Calculated properties

Within r2SCAN+rVV10, the reaction Al* + 3 F* + 2 Ga(NMe2)3(g) → Al vacancy + AlF(NMe2)2(g) + 2 GaF(NMe2)2(g) at a top Al atom (originally bonded to 3 O and 3 F) on (0001) surface of fluorinated α-Al₂O₃, 15.3 F atoms/nm² (surface unit cell of 1.37 nm²) (remark: this method missed its lab check on which materials etch) is found to have an overall reaction energy per atom removed of 5.40 eV.
The reaction Hf* + 4 F* + CH4(g) → Hf vacancy + HfF3(CH3)(g) + HF(g) at a top Hf atom (originally bonded to 6 F) on HfF4(100) (1.52 nm² cell) was studied in HSE06-D3(BJ)//r2SCAN+rVV10 (remark: r2SCAN+rVV10 missed its lab check on which materials etch), where its overall reaction energy per atom removed equals 5.38 eV.
Within RPBE//r2SCAN+rVV10, the etch reaction PdCl2(s) + Hacac(g) → PdCl(acac)(g) + HCl(g) of PdCl₂ in its bulk form [Pnnm] (remark: only r2SCAN+rVV10 has a lab check's verdict) is found to have an overall reaction energy per atom removed of 1.13 eV.
The reaction Zr* + 4 F* + 2 SiBr4(g) → Zr vacancy + ZrF2Br2(g) + 2 SiFBr3(g) at a top Zr atom (originally bonded to already come out onto the surface, 6.4 Å from its site, and has 6 F) on ZrO₂(1̄11) (monoclinic, fluorinated surface, 18.0 F/nm²) (reconstructed surface, 1.33 nm² cell) was studied in r2SCAN+rVV10 (remark: this method missed its lab check on which materials etch; the surface has many rebuilt forms, and lower ones may exist; the surface is metastable, as it has a lower form), where its overall reaction energy per atom removed equals 1.79 eV.
The reaction La* + 3 F* + 2 THF(g) → La vacancy + LaF3(THF)2(g) at a top La atom (originally bonded to 9 F) on LaF3(0001) (1.33 nm² cell) was studied in r2SCAN+rVV10 (remark: not checked against measurements), where its overall reaction energy per atom removed equals 4.40 eV.
Within HSE06-D3(BJ)//r2SCAN+rVV10, the reaction Mg* + 2 Cl* + 2 PEt3(g) → Mg vacancy + MgCl2(PEt3)2(g) at a top Mg atom (originally bonded to 5 Cl) on MgCl2(10-14) (1.56 nm² cell) (remark: not checked against measurements) is found to have an overall reaction energy per atom removed of 0.98 eV.
Within HSE06-D3(BJ)//r2SCAN+rVV10, the etch reaction MnCl2(s) + PMe3(g) → MnCl2(PMe3)(g) of MnCl₂ in its bulk form [R-3m] (remark: only r2SCAN+rVV10 has a lab check's verdict) is found to have an overall reaction energy per atom removed of 1.23 eV.
Within HSE06-D3(BJ)//r2SCAN+rVV10, the reaction In* + 3 F* + 2 pyridine(g) → In vacancy + InF3(py)2(g) (py = pyridine) at a top In atom (originally bonded to 6 F) on InF₃(011̄2) (surface unit cell of 1.17 nm²) (remark: not checked against measurements) is found to have an overall reaction energy per atom removed of 2.17 eV.
Within r2SCAN+rVV10, the etch reaction CoCl2(s) + HBr(g) → CoClBr(g) + HCl(g) of CoCl₂ in its bulk form [R-3m] is found to have an overall reaction energy per atom removed of 2.17 eV.
Within RPBE//r2SCAN+rVV10, the etch reaction SnF4(s) + HCOOH(g) → SnF3(HCOO)(g) + HF(g) of SnF₄ in its bulk form [I4/mmm] (remark: only r2SCAN+rVV10 has a lab check's verdict) is found to have an overall reaction energy per atom removed of 0.27 eV.
Within HSE06-D3(BJ)//r2SCAN+rVV10, the etch reaction AlF3(s) + 2 NMe3(g) → AlF3(NMe3)2(g) of AlF₃ in its bulk form [R-3c] (remark: only r2SCAN+rVV10 has a lab check's verdict) is found to have an overall reaction energy per atom removed of 0.20 eV.
The reaction Li* + F* + SiBr4(g) → Li vacancy + LiBr(g) + SiFBr3(g) at a top Li atom (originally bonded to 5 F) on LiF(100) (surface unit cell of 1.18 nm²) was studied in r2SCAN+rVV10 (remark: this method missed its lab check on which materials etch), where its overall reaction energy per atom removed equals 3.11 eV.
The reaction Hf* + 4 F* + CO(g) → Hf vacancy + HfF4(CO)(g) at a top Hf atom (originally bonded to already come out onto the surface, 6.3 Å from its site, and has 6 F) on fluorinated monoclinic HfO2(-111), with 18.3 F per nm² (in a rebuilt form of the surface, 1.31 nm² cell) was studied in rev-vdW-DF2//r2SCAN+rVV10 (remark: not checked against measurements; the surface has many rebuilt forms, and lower ones may exist; the surface is metastable, as it has a lower form), where its overall reaction energy per atom removed equals 1.96 eV.
Within rev-vdW-DF2//r2SCAN+rVV10, the etch reaction 1/2 In2O3(s) + 3 HCl(g) + 2 PEt3(g) → InCl3(PEt3)2(g) + 1.5 H2O(g) of In₂O₃ in its bulk form [Ia-3] (remark: only r2SCAN+rVV10 has a lab check's verdict) is found to have an overall reaction energy per atom removed of -2.80 eV.
Within r2SCAN+rVV10, the reaction Ni* + 2 Cl* + H2(g) → Ni vacancy + NiHCl(g) + HCl(g) at a top Ni atom (originally bonded to 5 Cl) on NiCl2(10-14) (1.44 nm² cell) (remark: this method missed its lab check on which materials etch) is found to have an overall reaction energy per atom removed of 4.99 eV.
Within rev-vdW-DF2//r2SCAN+rVV10, the reaction Ga* + 3 F* + 3 CH3OH(g) → Ga vacancy + Ga(OCH3)3(g) + 3 HF(g) at a top Ga atom (originally bonded to 3 F and 2 O) on fluorinated (010)-oriented beta-phase Ga₂O₃, fluorine areal density 11.6×10¹⁴ cm⁻² (surface unit cell of 1.37 nm²) (remark: r2SCAN+rVV10 missed its lab check on which materials etch; the surface is metastable, as it has a lower form) is found to have an overall reaction energy per atom removed of 4.71 eV.
Within ωB97M-V//r2SCAN+rVV10, the reaction Zr* + 4 F* + 3 CH3OH(g) → Zr vacancy + ZrF(OCH3)3(g) + 3 HF(g) at a top Zr atom (originally bonded to 6 F) on β-ZrF4(100) (1.54 nm² cell) (remark: r2SCAN+rVV10 missed its lab check on which materials etch) is found to have an overall reaction energy per atom removed of 4.78 eV.
The etch reaction CuCl2(s) + 2 HI(g) → CuI2(g) + 2 HCl(g) of CuCl₂ in its bulk form [C2/m] was studied in rev-vdW-DF2//r2SCAN+rVV10 (remark: only r2SCAN+rVV10 has a lab check's verdict; its electronic state is in doubt), where its overall reaction energy per atom removed equals 0.71 eV.
The reaction Ca* + 2 F* + 2 Al(CH3)3(g) → Ca vacancy + Ca(CH3)2(g) + 2 AlF(CH3)2(g) at a top Ca atom (originally bonded to 7 F) on CaF₂(111) (surface unit cell of 1.52 nm²) was studied in ωB97M-V//r2SCAN+rVV10 (remark: r2SCAN+rVV10 missed its lab check on which materials etch), where its overall reaction energy per atom removed equals 7.83 eV.
The reaction Zr* + 4 F* + TMEDA(g) → Zr vacancy + ZrF4(TMEDA)(g) (TMEDA = tetramethylethylenediamine) at a top Zr atom (originally bonded to already come out onto the surface, 6.4 Å from its site, and has 6 F) on ZrO₂(1̄11) (monoclinic, fluorinated surface, 18.0 F/nm²) (reconstructed surface, 1.33 nm² cell) was studied in ωB97M-V//r2SCAN+rVV10 (remark: not checked against measurements; the surface has many rebuilt forms, and lower ones may exist; the surface is metastable, as it has a lower form), where its overall reaction energy per atom removed equals 0.46 eV.
The reaction Cu* + I* + CO(g) → Cu vacancy + CuI(CO)(g) at a top Cu atom (originally bonded to 3 I) on CuI(110) (surface unit cell of 1.52 nm²) was studied in r2SCAN+rVV10 (remark: not checked against measurements; includes a rearrangement of the surface; the vacancy's form may be peculiar to r2SCAN+rVV10), where its overall reaction energy per atom removed equals 1.62 eV.
The reaction Zr* + 4 F* + CO(g) → Zr vacancy + ZrF4(CO)(g) at a top Zr atom (originally bonded to 6 F) on β-ZrF₄(1̄11) slab (surface unit cell of 1.80 nm²) was studied in RPBE//r2SCAN+rVV10 (remark: not checked against measurements), where its overall reaction energy per atom removed equals 0.42 eV.
Within ωB97M-V//r2SCAN+rVV10, the reaction Ga* + 3 F* + Al(CH3)3(g) → Ga vacancy + GaF2(CH3)(g) + AlF(CH3)2(g) at a top Ga atom (originally bonded to 5 F) on amorphous form of GaF₃ (surface unit cell of 1.39 nm²) (remark: r2SCAN+rVV10 missed its lab check on which materials etch; one site of one small amorphous model) is found to have an overall reaction energy per atom removed of 1.35 eV.
Within r2SCAN+rVV10, the etch reaction LaCl3(s) + 3 Hacac(g) → La(acac)3(g) + 3 HCl(g) of LaCl₃ in its bulk form [P63/m] is found to have an overall reaction energy per atom removed of 2.70 eV.
Within ωB97M-V//r2SCAN+rVV10, the reaction Al* + 3 F* + HBr(g) → Al vacancy + AlF2Br(g) + HF(g) at a top Al atom (originally bonded to 4 F and 2 O) on amorphous AlOF (in a rebuilt form of the surface, 1.39 nm² cell) (remark: r2SCAN+rVV10 missed its lab check on which materials etch; one site of one small amorphous model) is found to have an overall reaction energy per atom removed of 5.61 eV.
Within RPBE//r2SCAN+rVV10, the reaction Co* + 3 CO(g) → Co(CO)3(g) at the added Co atom (originally bonded to 3 Co) on Co(0001) carrying one adatom (surface unit cell of 1.31 nm²) (remark: not checked against measurements) is found to have an overall reaction energy per atom removed of -1.58 eV.
The etch reaction 1/2 La2O3(s) + 3 CH3OH(g) → La(OCH3)3(g) + 1.5 H2O(g) of La₂O₃ in its bulk form [P-3m1] was studied in r2SCAN+rVV10, where its overall reaction energy per atom removed equals 2.35 eV.
Within RPBE//r2SCAN+rVV10, the reaction Zn* + 2 F* + Sn(acac)2(g) → Zn vacancy + ZnF(acac)(g) + SnF(acac)(g) at a top Zn atom (originally bonded to 4 F and 1 O) on fluorinated wurtzite ZnO(10-10), with 11.9 F per nm² (1.34 nm² cell) (remark: r2SCAN+rVV10 missed its lab check on which materials etch; the surface is metastable, as it has a lower form) is found to have an overall reaction energy per atom removed of 0.57 eV.
The etch reaction MgF2(s) + 2 HCOOH(g) → Mg(HCOO)2(g) + 2 HF(g) of MgF₂ in its bulk form [P42/mnm] was studied in r2SCAN+rVV10, where its overall reaction energy per atom removed equals 3.48 eV.
The reaction Sr* + 2 F* + 2 Hacac(g) → Sr vacancy + Sr(acac)2(g) + 2 HF(g) at a top Sr atom (originally bonded to 7 F) on SrF₂(111) (surface unit cell of 1.29 nm²) was studied in HSE06-D3(BJ)//r2SCAN+rVV10 (remark: r2SCAN+rVV10 missed its lab check on which materials etch), where its overall reaction energy per atom removed equals 5.57 eV.